Calculations on TiZr2Zn3N6 [P31m] with LC-ωPBE (remark: doubtful: it includes the strain energy of another functional's geometry) yield a mixing energy relative to ZnZrN2 and ZnTiN2 in the P3m1 structure of 9.043 meV atom⁻¹.